{"formula": "CHf3Zr", "sg": "Pm-3m", "xc": "SCAN", "calculated band gap [eV]": 0.00}